compound, symmetry, system, theory, remark, result, lab value
MgO (magnesia), -, "(110) surface plane, 6.0 Å slab", DFT (PBE), -, ionization energy 4.74 eV, MgO (Fm-3m): ionisation energy 6.7 eV (MIES)
ordered AlAs0.75Sb0.25, Pmm2, -, DFT (PBEsol), doubtful, mean electronic dielectric constant ε∞ 10.46; long-wavelength index of refraction (isotropic average) 3.235, -
GaP (gallium(III) phosphide), -, -, HSE06@PBE, "doubtful: the k-points may have missed a band edge, or a crossing of bands", computed VBM–CBM gap 2.34 eV, "band gap 2.26 eV (zinc blende, indirect)"
AlAs (aluminum arsenide), -, "V_As^0, As-rich environment, 54 atoms per supercell", SCAN, doubtful: it includes the strain energy of another functional's geometry, defect formation energy 4.58 eV, -